DFT results

compound; space group; functional; result
Ga2BaO4; P2_1, #4; r2SCAN meta-GGA; "electronic contribution to the dielectric constant 3.23; lowest zone-centre optical mode frequency 51 1/cm; maximum zone-center phonon frequency with LO-TO splitting 791 1/cm; average frequency of the IR-active modes 96 1/cm"
VBO4; I41/amd; r2SCAN meta-GGA; "density ρ 4.40 g/cm³; E_compound − E_competing phases 164 meV atom⁻¹; cohesion energy 6.05 eV atom⁻¹"